Formula, System, Method, Remark, Shortest distance from the molecule's O to the surface's Al [Å], Net Bader charge of the adsorbed molecule [e]
a-Al2O3 with 7.2 F/nm², "tricarbonyl(2,3-dimethylbutadiene)ruthenium adsorbed, A = 1.11 nm² per cell", r2SCAN+rVV10, one patch of a glass that a learned potential made; the slab has a lower form, 1.98, 0.02